Task: estimate the r2SCAN result for SrFeNO2 (P4/mmm).
Answer: net spin moment 0.5 μB per atom

Task: estimate the SevenNet-0 (machine-learned potential) result for V3Mo (Fm-3m).
Answer: min. optical phonon freq. at Γ (imag. as negative) 130.7 1/cm

Task: estimate the PET-MAD-S 1.6 (machine-learned potential) result for InCu3O2 (P2) (+2.4% uniaxial strain along [100]).
Answer: strain energy 0.601 meV atom⁻¹ and uniaxial stress (+ tensile, − compressive) 0.557 GPa

Q: What does PET-OMat-S (machine-learned potential) give for AuAg (Imma, orthorhombic)?
A: The volume is 18 Å³/atom.